Sn₅AlMn₆Zr [P6̄m2], Al_Sn (q = 0) defect (site 3 of 4), 39-atom simulation cell, with respect to the elemental phases
functional: PET-OMat-S (machine-learned potential)
formation energy: -0.21 eV

GaBaSbF [P4/nmm], V_F (q = 0) defect, 32-atom simulation cell, with respect to the elemental phases
functional: PET-MAD-S 1.6 (machine-learned potential)
formation energy: 5.98 eV

Ge6SSe4Te [P1], neutral Ge vacancy (site 4 of 6), 24-atom cell, from the pure elements
functional: DFT-PBEsol
formation energy: 0.50 eV

Cr₃KS₅ [C2/m], V_S (q = 0) defect (site 4 of 5), 36-atom simulation cell, with respect to the elemental phases
functional: r2SCAN+rVV10
remark: not the ground state
formation energy: 3.34 eV

NiTi₂ZrSi₄ [Pm], V_Zr (q = 0) defect, 32-atom simulation cell, with respect to the elemental phases
functional: vdW-DF2
remark: doubtful: it includes the strain energy of another functional's geometry
formation energy: 1.56 eV

Cu₂GeTe₃ [Cc], V_Te (q = 0) defect (site 3 of 3), 36-atom simulation cell, with respect to the elemental phases
functional: DFT-PBEsol
formation energy: 1.66 eV

GaPd₂Mg [P4/mmm], V_Mg (q = 0) defect, 32-atom simulation cell, with respect to the elemental phases
functional: PET-OMat-S (machine-learned potential)
remark: doubtful: it relaxed to a cell whose proportions differ from the given one's by over 8%
formation energy: 1.64 eV

Pd₃Pt₄Ir [C2/m], Pd_Ir (q = 0) defect, 32-atom simulation cell, with respect to the elemental phases
functional: DFT-PBEsol
formation energy: -0.38 eV